Calculations on VNi5Ga4 [P4/mmm] with r2SCAN meta-GGA yield a width of hyperbolic range of 0.00 eV and a mean interband ε2 from 800 to 2500 nm of 27.
Calculations on Ca2In5Sn [Pbam] with r2SCAN meta-GGA yield a width of hyperbolic range of 0.00 eV and a mean interband ε2 from 800 to 2500 nm of 48.
Calculations on Ca2Ag3Ga4Al [P-4m2] with r2SCAN meta-GGA yield a width of hyperbolic range of 0.00 eV and a mean interband ε2 from 800 to 2500 nm of 33.
Calculations on Nb3Ge2 [P4/mbm] with r2SCAN meta-GGA yield a width of hyperbolic range of 0.00 eV and a mean interband ε2 from 800 to 2500 nm of 42.
With r2SCAN meta-GGA, we obtain for SrPt2Ga2 [P4/nmm] a width of hyperbolic range of 0.00 eV and a mean interband ε2 from 800 to 2500 nm of 44.
With r2SCAN meta-GGA, we obtain for Ag2Zn3Ga8 [Cmmm] a width of hyperbolic range of 0.00 eV and a mean interband ε2 from 800 to 2500 nm of 74.
Calculations on Hf3RhIrCuAl3 [P-6] with r2SCAN meta-GGA yield a width of hyperbolic range of 0.41 eV and a mean interband ε2 from 800 to 2500 nm of 32.
With r2SCAN+rVV10, we obtain for Ba6Au2Zn [Fmmm] a width of hyperbolic range of 0.00 eV and a mean interband ε2 from 800 to 2500 nm of 22.
With r2SCAN meta-GGA, we obtain for Sc8Rh2Al [Imm2] a width of hyperbolic range of 0.00 eV and a mean interband ε2 from 800 to 2500 nm of 35.
With r2SCAN meta-GGA, we obtain for Sc2Mg3Al3 [P-6m2] a width of hyperbolic range of 0.00 eV and a mean interband ε2 from 800 to 2500 nm of 37.
With r2SCAN meta-GGA, we obtain for Ni2ZnGe [P4/mmm] a width of hyperbolic range of 0.00 eV and a mean interband ε2 from 800 to 2500 nm of 14.
Calculations on Hf2Zr2N3 [C2/m] with r2SCAN meta-GGA yield a width of hyperbolic range of 0.00 eV and a mean interband ε2 from 800 to 2500 nm of 35.
With r2SCAN meta-GGA, we obtain for Ca2Pd2AgIn5 [P4/mbm] a width of hyperbolic range of 0.00 eV and a mean interband ε2 from 800 to 2500 nm of 45.
Calculations on La2Pt8Si [Amm2] with r2SCAN meta-GGA yield a width of hyperbolic range of 0.00 eV and a mean interband ε2 from 800 to 2500 nm of 40.
Calculations on Mg4TiRh5 [P4/mmm] with r2SCAN meta-GGA yield a width of hyperbolic range of 0.00 eV and a mean interband ε2 from 800 to 2500 nm of 32.
Calculations on CaPt2Zn4 [P42/mnm] with r2SCAN meta-GGA yield a width of hyperbolic range of 0.00 eV and a mean interband ε2 from 800 to 2500 nm of 27.